Simulation summary

## MgGaN (P4/nmm)
AM05 results
volume: 12.5 Å³/atom

## AlZrSiN (P63mc)
MACE-MPA-0 (machine-learned potential) results
remark: doubtful: it relaxed to a cell whose proportions differ from the given one's by over 8%; without LO-TO splitting
highest-frequency Γ mode without LO–TO splitting: 421 cm^-1

## Mg<sub>2</sub>Al<sub>2</sub>S<sub>3</sub>Te<sub>2</sub> (P-3m1), under an applied pressure of 3 GPa
rVV10 results
volume: 23.1 Å³/atom

## TaRuNiCu (Pmmm), -2.4% biaxial strain in the (001) plane
r²SCAN results
electronic density of states near the Fermi level (within about 0.2 eV): 0.166 states/eV per atom
Fermi velocity averaged over the Fermi surface: 4.457 10⁵ m/s
strain-induced change in total energy: 22.00 meV/atom
avg. in-plane stress (+ = tension): -11.64 GPa

## C<sub>7</sub>Si (R3m)
GGA-PBEsol results
wavenumber of the lowest-lying optical phonon at the Brillouin zone centre (negative if imaginary): 249.0 cm^-1

## Sr2AuP (R3m)
MS2 results
computed minimum vertical band gap: 0.597 eV

## NbPt3 (P63/mmc)
GGA-PBEsol results
K<sub>0</sub>: 282 GPa

## CdPbSeTe (P3m1)
r²SCAN results
remark: without LO-TO splitting
highest-frequency Γ mode without LO–TO splitting: 153 cm^-1

## BaAl2SiSe6 (P1), -1.2% biaxial strain in the (010) plane
r²SCAN results
volume: 26.4 Å³/atom

## Sr2AgGa3 (Pmm2)
HSE results
remark: doubtful: it includes the strain energy of another functional's geometry
formation enthalpy: -0.42 eV per atom

## NaLiSrSiO<sub>4</sub> (I-4), -2% biaxial strain parallel to (001)
r²SCAN results
static ε<sub>r</sub>: 8.8

## MgHgSe<sub>2</sub> (P-4m2)
WC results
volume: 27.6 Å³/atom

## V4Au3 (P6/mmm)
LDA results
electronic density of states near the Fermi level (within about 0.4 eV): 1.334 states/eV per atom

## Mg<sub>2</sub>Si<sub>2</sub>As<sub>3</sub>P (C2)
r²SCAN results
volume: 22.7 Å³/atom

## HfPdZn2 (P4/mmm)
HISS results
remark: without LO-TO splitting
highest-frequency Γ mode without LO–TO splitting: 198 cm^-1

## Ta<sub>3</sub>Cr<sub>2</sub> (I4/mmm), at the lattice parameters of Ta<sub>3</sub>Mo<sub>2</sub>
GGA-PBEsol results
remark: without LO-TO splitting
highest-frequency Γ mode without LO–TO splitting: 231 cm^-1